Computed values

- monoclinic Cu₂S₃Si (Cc), temperature: 300, mass of: S, mass: 127.6: Boltzmann equation in r2SCAN, with S's mass set to 127.6 off-diagonal share of the phonon thermal conductivity at 300 K from r2SCAN Boltzmann transport with one atomic species assigned a different mass 3.44 %, r2SCAN BTE 4ph share of heat-carrying phonon scattering at T = 300 K with mass substitution on one element 10.9 %, κ-weighted median phonon MFP at 300 K with mass substitution on one element (Boltzmann transport, r2SCAN meta-GGA) 118.3 nm, a-axis lattice thermal conductivity κ_lat at 300 K with mass substitution on one element (r2SCAN, phonon BTE) 4.63 W/m·K, b-axis lattice thermal conductivity at 300 K (BTE, r2SCAN) with the atomic mass of one element changed 4.08 W/m·K, c-axis lattice thermal conductivity at 300 K from the Boltzmann transport equation in r2SCAN with the atomic mass of one element altered 4.77 W/m·K